First-principles data

Calculations on Ni3HgIn2(10-10) surface (P6/mmm) with DFT-r2SCAN (remark: on (10−10), C next to Ni, O to In and Ni) yield a r²SCAN barrier height E_b for dissociative chemisorption of gaseous CO2 of 0.99 eV, a r2SCAN activation energy for dissociation of adsorbed CO2 of 1.21 eV, an E_TS(CO2 dissociation, r²SCAN) of 0.99 eV and an E_ads(dissociated CO2, adjacent fragments, r2SCAN) of 0.18 eV.